1. alpha-quartz SiO2 (space group P3221), Pt on the Si site (Pt_Si), charge 0, spin 1, about C2 symmetry, nucleus: O with 2 Si at 1.61 to 1.62 Å, 4.22 Å from the atom with the most spin, mean of 2 alike: HSE06 principal ¹⁷O hyperfine value (smallest in size) 1.08 MHz, principal ¹⁷O hyperfine value (middle in size) 1.18 MHz, principal ¹⁷O hyperfine value (largest in size) -3.49 MHz, core-polarization part of the isotropic ¹⁷O hyperfine coupling 1.21 MHz
2. monoclinic HfO2 (space group P21/c), N on O's site next to N on O's site, charge +1, spin 1/2, on the O site with 3 Hf at a mean 2.08 Å and the O site with 3 Hf at a mean 2.08 Å, about C1 symmetry, nucleus: O with 4 Hf at 2.15 to 2.26 Å, 5.03 Å from the atom with the most spin: HSE06 principal ¹⁷O hyperfine value (smallest in size) -4.40 MHz, principal ¹⁷O hyperfine value (middle in size) -4.47 MHz, principal ¹⁷O hyperfine value (largest in size) -7.84 MHz, core-polarization part of the isotropic ¹⁷O hyperfine coupling 0.82 MHz